{"compound": "diamond (C)", "system": "substitutional cobalt (Co_C), q = -2, spin state 2S = 3", "method": "r2SCAN meta-GGA", "Co displacement from the ideal lattice site [Å]": 0.00}